r²SCAN predicts that IrMoTaSc [F-43m] has a ρ_calc of 12.95 g/cm3, a mean NN distance of 2.777 Å, a length of lattice vector a of 6.413 Å and an average distance from the Sc site to its 8 nearest neighbors of 2.777 Å.

r²SCAN predicts that CoMn3Ta2 [R-3m] has a ρ_calc of 12.74 g/cm3, a mean NN distance of 2.490 Å, a length of lattice vector a of 4.672 Å, a unit cell dimension c of 12.11 Å and an average distance from the Ta site to its 16 nearest neighbors of 2.824 Å.

r²SCAN gives Ca4N2HBr [R-3m] a ρ_calc of 3.063 g/cm3, a mean NN distance of 2.545 Å, a length of lattice vector a of 3.645 Å, a unit cell dimension c of 38.05 Å and an average distance from the Ca site to the atoms in its nearest-neighbour shell of 2.516 Å.

r²SCAN predicts that SO3 [R-3c] has a ρ_calc of 4.322 g/cm3, a mean NN distance of 1.671 Å, a length of lattice vector a of 4.336 Å, a unit cell dimension c of 11.33 Å and an average distance from the S site to its 6 nearest neighbors of 1.671 Å. As measured, SO3 (γ, Pna21) has a density of 2.29 g/cm³.

r²SCAN gives MoCdF6 [P63/mmc] a ρ_calc of 4.258 g/cm3, a mean NN distance of 2.021 Å, a length of lattice vector a of 5.316 Å, a unit cell dimension c of 10.27 Å and an average distance from the Cd site to its 12 nearest neighbors of 3.022 Å.

r²SCAN gives Mg3Pt3Al2 [Immm] a ρ_calc of 9.462 g/cm3, a mean NN distance of 2.630 Å, a length of lattice vector a of 3.875 Å, a unit-cell parameter b of 4.066 Å, a unit cell dimension c of 15.86 Å and an average distance from the Al site to its 12 nearest neighbors of 2.761 Å.

r²SCAN gives MgLi4P2 [R-3m] a ρ_calc of 1.428 g/cm3, a mean NN distance of 2.468 Å, a length of lattice vector a of 4.356 Å, a unit cell dimension c of 24.20 Å and an average distance from the Mg site to its 2 nearest neighbors of 2.371 Å.

r2SCAN+D3(BJ) gives Sn3Ta2Te10 [P-3m1] a ρ_calc of 7.240 g/cm3, a mean NN distance of 2.884 Å, a length of lattice vector a of 3.960 Å, a unit cell dimension c of 33.67 Å and an average distance from the Te site to its 3 nearest neighbors of 2.884 Å.